crystal, space group, case, functional, remark, result
W, Im-3m, "S trapped at a vacancy, S next to 9 W", PBEsol on rescaled r2SCAN geometries, not checked against measurements, "interstitial S–vacancy binding energy without zero-point correction (positive = attractive) 7.04 eV; trapping energy of interstitial sulfur at the vacancy (positive if trapping is favourable, including r2SCAN zero-point energy) 7.09 eV"
NiSi, Pnma, "S trapped at a vacancy of Ni, S next to 4 Si and 1 Ni", RPBE on rescaled r2SCAN geometries, not checked against measurements, "interstitial S–vacancy binding energy without zero-point correction (positive = attractive) 1.93 eV; trapping energy of interstitial sulfur at the vacancy (positive if trapping is favourable, including r2SCAN zero-point energy) 1.93 eV"
titanium disilicide (TiSi₂), Fddd, "sulfur trapped by the silicon vacancy, S next to 5 Ti and 7 Si", r²SCAN, not checked against measurements, interstitial S–vacancy binding energy without zero-point correction (positive = attractive) 4.94 eV; interstitial S–vacancy binding energy including zero-point energy (positive = attractive) 4.94 eV